Computed values

Formula; Symmetry; Case; Method; Result
YFe4P10Se2; P1; far pair; r2SCAN; interaction energy of the pair (negative for attraction) 0.825 eV
TaMoCN; P-3m1; neutral Ta_{Mo}, calculated in a cell of 32 atoms; PBEsol; density of states within about 0.4 eV of the Fermi level 0.290 states/eV per atom